According to r²SCAN+U, Fe(OH)<sub>2</sub>F (Cc) has a mean atomic volume of 8.4 A^3/atom.

According to DFT (PBE), CrMo<sub>3</sub>F<sub>12</sub> (R-3) has a mean atomic volume of 14.9 A^3/atom.